Computed values

## RhAl (CsCl prototype), Σ3 (112)[1-10] symmetric tilt grain boundary, Mo on Rh site, 1 solute atom per 0.87 nm²
PBEsol results
remark: not checked against measurements
effect of solute on work of separation, per solute atom, Rice-Wang (positive = cohesion-enhancing, negative = embrittling), ground-state solute site on either fracture surface: 0.83 eV

## isolated Xe⁰–La⁰ atom pair, lowest-energy electronic solution found, vs. two non-interacting atoms
scalar-relativistic Hartree-Fock results
remark: not checked against measurements
pair interaction energy at an interatomic distance of 1.4 Å: 97.84 eV
pair interaction energy at an interatomic distance of 1.5 Å: 72.10 eV
pair interaction energy at an interatomic distance of 1.6 Å: 53.17 eV
pair interaction energy at an interatomic distance of 1.8 Å: 28.73 eV
pair interaction energy at an interatomic distance of 2 Å: 15.75 eV
pair interaction energy at an interatomic distance of 2.2 Å: 8.770 eV

## β-Ga2O3 (C2/m) with W on 4.17% of the Ga sites (1.6×10²¹ cm⁻³), periodic array of neutral dopants, site beside 6 O, at the undoped r2SCAN lattice, site symmetry m, no spin-orbit coupling
HSE06 on r2SCAN geometries results
remark: not checked against measurements
calculated band gap of the pristine host: 4.149 eV

## bare Mo(110) versus methylated amorphous SiO2 (a model of SiOCH), with 2.8 Si-CH3 and 1.4 OH per nm², initial uptake of MoCl5 after the inhibitor (dimethylamino)trimethylsilane (100 Pa; a full layer wherever it stays), at 10 Pa precursor
transition-state theory on rev-vdW-DF2//r2SCAN+rVV10 (no better than guessing on published processes) results
remark: this method missed its lab check on sticking probabilities; first steps on ideal surfaces, not a film's selectivity; one patch of a glass that a learned potential made; the slab may have a lower form; this approach missed its lab check on selectivity; uptake on Mo(110) may be too high
log10 of the relative uptake rate on Mo(110) versus SiOCH at 250 °C: 18.6
log10 of the relative uptake rate on Mo(110) versus SiOCH at 400 °C: 15.6
log10 of the relative uptake rate on Mo(110) versus SiOCH at 550 °C: 13.6

## undercoordinated Si atom with three O neighbours near the interface in model 2 of SiO2 on Si(110), at a depth of 3.5 Å in amorphous SiO2 from interface 1
HSE06 results
remark: one site in one model
total spin magnetisation in charge state -1: 0.00 μB
d(Si–O), shortest bond of the Si atom, q = -1: 1.735 Å
Q(Si) from IAO analysis, charge state -1: 0.83 e

## MoCl3 + F⁻ channel of DEA to gaseous MoFCl3
PBE0-D3(BJ)//ωB97X-D3(BJ) results
remark: not checked against measurements
E_th (thermochemical, 0 K): 1.34 eV

## the gas-phase dissociative electron attachment e⁻ + WOCl4(OH2) → WCl4(OH2) + O⁻
ωB97M-V//ωB97X-D3(BJ) results
remark: not checked against measurements
E_th (thermochemical, 0 K): 4.25 eV

## gas-phase reaction CoBr2 → CoBr + Br
a collision-limit estimate on ωB97M-V//PBE0-D3(BJ) results
remark: not checked against measurements; unsure, as CCSD(T) disagrees
log10 of an upper bound on the high-pressure rate constant in s⁻¹ at 200 °C: -21.0
log10 of an upper bound on the high-pressure rate constant in s⁻¹ at 300 °C: -14.5
log10 of an upper bound on the high-pressure rate constant in s⁻¹ at 400 °C: -9.9